First-principles data

Sr4PBiO in #107; PBE0; calculated E_g (direct): 2.431 eV
Ca4N2HCl in #166; evGW0@r²SCAN; calculated E_g (direct): 3.563 eV
carbon dioxide in #62; PBEsol+D3(BJ); calculated E_g (direct): 6.579 eV
Al5In2P4As3 in #160; MGGAC; calculated E_g (direct): 2.400 eV
Sr12Si3GeO4 in Pm, -3% uniaxial strain along [001]; HSE06; calculated E_g (direct): 0.704 eV
AlInSb2 in #160, (0001)-plane biaxial strain: +2%; GW (G0W0 from PBE); calculated E_g (direct): 0.690 eV
perfluoromethane in #36, P = 2 GPa; HSE06+D3; calculated E_g (direct): 12.20 eV
As6WO12 in R-3; HSE06; calculated E_g (direct): 3.806 eV
monoclinic ferrocene (C10H10Fe); DD-r²SCANH; calculated E_g (direct): 7.193 eV
Ca3BaS4 in #65; PBEsol; calculated E_g (direct): 2.003 eV
C8H32N4O16P4 in #82, P = 4 GPa; HSE06+D3(BJ); calculated E_g (direct): 7.809 eV; harmonic mean of the directional hole effective masses: 5.464 m_e
Ag2SrBaO8 in #1, lattice fixed to that of BaSrCu2O8; HSE06; calculated E_g (direct): 2.227 eV
C3H6N8O in #14; r²SCAN+D3(BJ); calculated E_g (direct): 3.476 eV
half-Heusler NiTiGe, +2.4% [111] uniaxial strain, lateral dimensions fixed; HSE06; calculated E_g (direct): 1.714 eV; harmonic mean of the directional hole effective masses: 0.714 m_e; energy difference ΔE with respect to the unstrained lattice: 7.745 meV per atom; axial stress under uniaxial loading (tensile positive): 6.881 GPa
ZnCuLuAs2 in #156; r²SCAN+D3(BJ); calculated E_g (direct): 0.883 eV
Cu2BeGeS4 in #82, (001) in-plane biaxial strain of -1.5%, no out-of-plane cell relaxation; GW (G0W0 from r²SCAN); calculated E_g (direct): 2.273 eV; optical transition energy (median): 6.468 eV